atomic H adsorbed on Co/Si-terminated CoSi(100) precovered with 2.6 acac per nm², 1.56 nm² cell, acac: acetylacetonate by r2SCAN+rVV10//rev-vdW-DF2 (remark: the same calculation in rev-vdW-DF2 missed its lab check on clean surfaces; the slab's lower magnetic state isn't used) → H2(g)-referenced formation energy -0.29 eV
amorphous-phase InGaZnO4, O atom (bonded to 1 In and 2 Ga; 2.67 Å from the defect) at an O vacancy holding one H (charge -1; as H on metal; the missing O was bonded to 2 In, 1 Ga and 1 Zn; nearest metals In at 1.8 Å, Zn at 1.9 Å, Ga at 2.3 Å, In at 2.6 Å and Zn at 3.0 Å) by r²SCAN (remark: such values missed their lab check; a learned potential made the glass; it may ionize in a larger cell; metals trap two of the electrons, and in HSE06 such forms are almost never as stable as charge +1) → ¹⁷O QCC (C_Q) 6.11 MHz, ηQ 0.67
In-Ga-O in the amorphous phase (In:Ga at. ratio 1:2), Ga atom (neighbours O at 1.86, 1.87 and 1.89 Å; H at 1.52 Å; nearest metal Ga at 3.03 Å; 1.52 Å from the defect) at an O vacancy holding one H (charge -1; as H on metal; the missing O was bonded to 3 Ga; nearest metals Ga at 2.0 Å, Ga at 2.0 Å, Ga at 2.6 Å, In at 3.2 Å and Ga at 3.3 Å) by LAK ΔSCF on r2SCAN geometries (remark: not checked against measurements; a learned potential made the glass; metals trap two of the electrons, and in HSE06 such forms are almost never as stable as charge +1; without the cell's charged background, about 0.2 eV higher per unit of positive charge) → Ga 2p core-level shift (CLS) from the mean Ga binding energy in the pristine film -0.51 eV
trisilylamine adsorbed on hydroxylated monoclinic HfO2(001), with 7.6 bridging OH per nm², coverage 0.95 per nm², intact by HSE06-D3//r2SCAN+rVV10 (remark: not checked against measurements) → E_slab+ads − E_slab − E_ads,free -1.28 eV
amorphous In-Ga-Zn-O (In:Ga:Zn = 1:3:6), Zn atom (bonded to 4 O; 2.71 Å from the defect) at an O vacancy holding one H (charge +1; as H on metal; the missing O was bonded to 1 Ga and 3 Zn; nearest metals Zn at 1.7 Å, Zn at 2.1 Å, Ga at 2.7 Å, Zn at 2.7 Å and Ga at 3.5 Å) by r²SCAN (remark: not checked against measurements; a learned potential made the glass; without the cell's charged background, about 0.2 eV higher per unit of positive charge; with the core hole its sign may differ) → initial-state ΔBE(Zn 1s) vs. the Zn mean in the defect-free film 0.41 eV, initial-state ΔBE(Zn 1s) vs. the same atom without the defect 0.16 eV
reaction 1/2 [Al(N(CH3)2)3]2(g) + 1/4 [CuCl]4(g) → Cu(s) + Al(N(CH3)2)2Cl(g) + CH3NCH2(g) + 1/2 H2(g) by ωB97M-V with measured sublimation enthalpies (remark: this method missed its lab check) → ΔH(298 K) of reaction 1.32 eV
amorphous In-Ga-Zn-O (In:Ga:Zn = 1:4:1), Ga atom (bonded to 4 O at 1.82 to 1.86 Å) (the 2nd highest in coupling of 3 such), defect-free, quenched sample 5 by HSE06 on r2SCAN geometries (remark: such values missed their lab check; a learned potential made the glass) → ⁷¹Ga QCC (C_Q) 13.5 MHz
RhF6(a) → RhF5(a) + F(a) on the Rh(111) surface with a preadsorbed aluminum density of 11.9 atoms/nm², 1.01 nm² cell by harmonic transition-state theory on r2SCAN+rVV10//rev-vdW-DF2 (remark: the same calculation in rev-vdW-DF2 missed its lab check on clean surfaces' barriers; the search may have missed a lower arrangement of the layer; the slab's lower magnetic state isn't used; may be too fast, as any rise to the separated fragments isn't counted; further bonds break past the saddle) → log10 of the reactive sticking probability at 300 °C 0.0